Simulation summary

Task: estimate the r²SCAN result for tetragonal BaS5Y2Zn (I4/mcm, no. 140).
Answer: single-crystal elastic constant C11 112 GPa, single-crystal elastic constant C12 55.4 GPa, single-crystal elastic constant C13 42.6 GPa, single-crystal elastic constant C33 140 GPa, single-crystal elastic constant C44 39.6 GPa and single-crystal elastic constant C66 43.2 GPa

Task: estimate the r²SCAN result for tetragonal Ir4RhTi5 (P4/mmm, no. 123).
Answer: single-crystal elastic constant C11 398 GPa, single-crystal elastic constant C12 137 GPa, single-crystal elastic constant C13 177 GPa, single-crystal elastic constant C33 350 GPa, single-crystal elastic constant C44 72.6 GPa and single-crystal elastic constant C66 63.6 GPa

Task: estimate the r²SCAN result for tetragonal As4Ta5 (I4/m, no. 87).
Answer: single-crystal elastic constant C11 216 GPa, single-crystal elastic constant C12 121 GPa, single-crystal elastic constant C13 81.6 GPa, single-crystal elastic constant C33 237 GPa, single-crystal elastic constant C44 101 GPa and single-crystal elastic constant C66 86.3 GPa

Task: estimate the r²SCAN result for Hf4AlSi (I422).
Answer: single-crystal elastic constant C11 215 GPa, single-crystal elastic constant C12 90.3 GPa, single-crystal elastic constant C13 79.3 GPa, single-crystal elastic constant C33 263 GPa, single-crystal elastic constant C44 109 GPa and single-crystal elastic constant C66 80.5 GPa

Task: estimate the r²SCAN result for monoclinic Mg2RuSi2 (C2/m, no. 12).
Answer: single-crystal elastic constant C46 -0.1 GPa

Q: What does r2SCAN+U give for monoclinic Ca2Mn3O8 (C2/m, no. 12)?
A: The single-crystal elastic constant C46 is 0.1 GPa.

Q: What does r²SCAN give for orthorhombic Au2MoTi2 (Cmmm, no. 65) (remark: elastically unstable)?
A: The single-crystal elastic constant C11 is 224 GPa, the single-crystal elastic constant C12 is 131 GPa, the single-crystal elastic constant C13 is 112 GPa, the single-crystal elastic constant C22 is 241 GPa, the single-crystal elastic constant C23 is 93.3 GPa and the single-crystal elastic constant C33 is 221 GPa.

Task: estimate the r²SCAN result for tetragonal Ir4NiW5 (P4/mmm, no. 123).
Answer: single-crystal elastic constant C11 697 GPa, single-crystal elastic constant C12 112 GPa, single-crystal elastic constant C13 227 GPa, single-crystal elastic constant C33 551 GPa, single-crystal elastic constant C44 222 GPa and single-crystal elastic constant C66 93.0 GPa